Calculated properties

According to PBEsol, NbW2 in P-3m1 has a cell volume per atom of 16 Å³ per atom. At the LDA level, ordered ZnS0.25Se0.75 in Cm shows a cell volume per atom of 21 Å³ per atom. At the PBEsol level, In2GeSiO7 in Cm (-2.25% biaxial strain in the (001) plane) shows a cell volume per atom of 12 Å³ per atom. According to PBE+D3(BJ), Al5NP4 in Imm2 (+1.6% uniaxial strain along [010]) has an electron effective mass m* of 0.45 m₀.